First-principles data

crystal; symmetry; method; density of states within about 0.4 eV of the Fermi energy [states/eV per atom]
Cu5Sn; F-43m; vdW-DF3-opt1; 0.386
Hf6 N5; C2/m, No. 12; r2SCAN+SOC; 0.336